First-principles data

* clean Si(001)-2×1, reaction SiH4(g) → SiH3* + H* (dissociative adsorption) at facing atoms of two dimer rows (bare Si and bare Si), 2.36 nm² cell: RPBE//r2SCAN+rVV10 (remark: r2SCAN+rVV10 missed its lab check on barriers; a state with two lone dangling bonds may have a lower, spin-polarized form) surface reaction barrier from the adsorbed reactant, E_act 0.12 eV, ETS − E(separated reactants) 0.27 eV, ΔE‡_rev 1.57 eV, maximum uphill energy along the reaction pathway, from any state to any later one 0.27 eV
* α-cristobalite SiO2(101) with 4.9 single silanols per nm², reaction O-SiMe2(NMe2)* + HCOOH → O-SiMe2(O2CH)* + HNMe2 (co-reactant's ligand exchange; following O-H* + SiMe2(NMe2)2 → O-SiMe2(NMe2)* + HNMe2; the grafted Si is bonded to one O of the surface), 1.63 nm² cell: ωB97M-V//r2SCAN+rVV10 (remark: r2SCAN+rVV10 missed its lab check on barriers; the saddle may be that of another motion) surface reaction barrier from the adsorbed reactant, E_act 0.33 eV, ETS − E(separated reactants) 0.05 eV, reverse activation energy from the adsorbed products 0.85 eV, effective energy barrier including the desorption step (largest climb from any state to any later state) 0.33 eV